Calculated properties

[TASK] Sn on Zn's site with added H near the interface of amorphous Al2O3 on amorphous InGaZn4O7, 6.8 Å into the amorphous InGaZn4O7 from interface 1 (remark: one site in one model; a metastable level in HSE06; the glass itself may hold the carrier; the same calculation in HSE06 missed its lab check): (+2/+1) charge transition level above the VBM of amorphous InGaZn4O7 = 0.96 eV
[r2SCAN] oxygen vacancy (V_O) close to the interface between amorphous HfO2 and amorphous InGaZn4O7, at a depth of 1.8 Å in amorphous InGaZn4O7 from interface 1, with 1 Ga, 1 In and 2 Zn nearest neighbors (remark: one site in one model; one charge is only metastable; the glass itself may hold the carrier; not converged with the cell's size; a lower structure may be missing; the same calculation in HSE06 missed its lab check): (+2/0) charge transition level above the VBM of amorphous InGaZn4O7 = 2.11 eV